one HF molecule on free-standing monolayer h-BN with a ten-atom hole (two fused rings) whose 8 rim atoms each carry one H, the relaxed defect's two sides differ, and one is called the upper by rev-vdW-DF2 on r²SCAN+rVV10 geometries (remark: r2SCAN+rVV10 missed its lab check on the few such cases measured; partly strain, at r2SCAN+rVV10's lattice constant) -> barrier to pass through the sheet from its physisorption well on the upper side 0.066 eV